First-principles data

the reaction Ni(CO)4(g) + 2 SiH3CH3(g) → NiSi2(s) + 4 CO(g) + 2 H2(g) + 2 CH4(g); ωB97M(2) with measured sublimation enthalpies and rev-vdW-DF2's formation energy of the solid (remark: the same calculation in ωB97M-V missed its lab check); reaction enthalpy at 298 K: 2.21 eV
reaction Ru(cymene)(chd)(g) + 32 N2O(g) → Ru(s) + 16 CO2(g) + 11 H2(g) + 32 N2(g), chd: 1,3-cyclohexadiene, cymene: p-cymene; ωB97M-V with measured sublimation enthalpies (remark: this method missed its lab check); reaction enthalpy at 298 K: -94.93 eV
deposition of MoSi2(s) from Mo(CO)6(g) and 2/3 Si3H8(g), releasing 6 CO(g) and 8/3 H2(g); CCSD(T) with measured sublimation enthalpies and rev-vdW-DF2's formation energy of the solid; reaction enthalpy at 298 K: 0.41 eV
reaction Ir(cod)Cp(g) + 13 HCOOH(g) → Ir(s) + 26 CO(g) + 43/2 H2(g), cod: 1,5-cyclooctadiene; ωB97M-V with measured sublimation enthalpies (remark: this method missed its lab check); reaction enthalpy at 298 K: 20.30 eV